{"formula": "NiRh4", "sg": "#12", "xc": "PET-OMat-S (machine-learned potential)", "atomic volume [Å³/atom]": 13.5}